Simulation summary

Calculations on orthorhombic Y6MgPd2 (space group Immm) with DFT (r2SCAN) yield an electronic density of states at the Fermi level N(E_F) of 0.93 per eV per atom. With DFT (r2SCAN), we obtain for Ti3Fe3Ge2Si (space group P-62m) an electronic density of states at the Fermi level N(E_F) of 0.50 per eV per atom. With DFT (r2SCAN), we obtain for tetragonal ScIn2Ga (space group P4/mmm) an electronic density of states at the Fermi level N(E_F) of 0.45 per eV per atom. Calculations on tetragonal Sr2MgRh4Sn3 (space group P-4m2) with DFT (r2SCAN) yield an electronic density of states at the Fermi level N(E_F) of 0.43 per eV per atom.